Calculated properties

1. otherwise H-saturated Si(001)(2×1), reaction GeCl2(g) → GeCl2* (addition to dangling bonds; the Ge atom bridges the two sites) at the two atoms of one dimer (bare Si and bare Si), lateral cell area of 2.36 nm²: r²SCAN+rVV10 (remark: not checked against measurements; one of the step's bonds has already formed) adsorption energy before reaction (negative if bound) -2.32 eV